1. C2Cl4N3P in Cmcm, no. 63: HSE06+BSE binding energy of the first direct exciton 2.320 eV, optical gap (lowest bright exciton) 3.446 eV